First-principles data

TASK gives OsSb₄ (C222₁) (remark: doubtful) a hole conductivity effective mass (directional harmonic mean) of 0.621 m₀.